Computed values

1. Ni3Cu (C2/m), (010) surface, 7.4 Å film: HSE06 (remark: doubtful) workfunction 4.08 eV
2. orthorhombic Si2CGe (No. 42), (110) facet, 9.7 Å film: LDA (remark: doubtful: it includes the strain energy of another functional's geometry) γ_surf 1.24 J m⁻²
3. monoclinic Ba2GeO2Te2 (No. 11), (010) facet, 12.8 Å film: r2SCAN γ_surf 0.23 J m⁻²
4. Cu4Zn2SnGeSeS3Te4 (Cm): PET-OMat-S (machine-learned potential) average volume per atom 24.5 Å3/atom
5. monoclinic magnesium copper indium telluride (MgCuInTe3) (No. 8), (010) facet, 8.9 Å film: HSE06 VBM depth below vacuum 5.58 eV
6. orthorhombic zinc metatitanate (No. 36), (010) facet, 13.7 Å film: LDA (remark: doubtful: it includes the strain energy of another functional's geometry) γ_surf 0.66 J m⁻²
7. K4BeP2 (R-3m), Ge substituting for P, 1 in 14: r2SCAN+D3(BJ)-ATM calculated widest gap in the density of states around E_F 0.950 eV, calculated E_LUMO − E_HOMO 0.000 eV
8. hexagonal chromium tin oxide (CrSnO2) (No. 194), point defect Cu_Cr, 1 in 8: r2SCAN+rVV10 (remark: doubtful: the run may have ended in a false, metastable or unconverged electronic or spin state) electronic DOS in a window of about ±0.4 eV centered on the Fermi energy 0.186 states/eV per atom, spin polarization ratio near the Fermi energy -19.99 %, M_tot per cell 21.68 μB
9. YCo4Sn2Ge4 (I-42m), (001) surface, 4.2 Å film: SevenNet-l3i5 (machine-learned potential) γ_surf 0.94 J m⁻²
10. monoclinic SnGe6Se3Te4 (No. 8), neutral point defect Va_Te (site 1 of 4), 42-atom cell: r2SCANh calculated widest gap in the density of states around E_F 0.359 eV, calculated E_LUMO − E_HOMO 0.359 eV
11. In3As2Sb (Cmc21), (110) surface, 4.3 Å film: HISS (remark: doubtful: it includes the strain energy of another functional's geometry) γ_surf 0.41 J m⁻²
12. V4MoCr3 (Pmmm), neutral V vacancy (next to 4 Cr and 4 Mo), 32-atom cell, from the pure elements: TM (remark: doubtful: it includes the strain energy of another functional's geometry) defect formation enthalpy ΔH_f 3.77 eV
13. tetragonal intermetallic Ti2Ru (No. 139), (100) facet, 4.6 Å film: HSE06 (remark: doubtful: it includes the strain energy of another functional's geometry) γ_surf 2.88 J m⁻²
14. monoclinic potassium ruthenium bromide (K2RuBr6) (No. 12), (001) facet, 11.8 Å film: r2SCAN+D3(BJ) electron affinity (EA) 5.41 eV
15. trigonal sodium lithium lanthanum phosphide (NaLi2LaP2) (No. 164), (11-20) facet, 4.3 Å film: HSE06 calculated energy gap 1.86 eV
16. cubic intermetallic YbIn3 (No. 221), (111) facet, 7.9 Å film: PBEsol workfunction 3.75 eV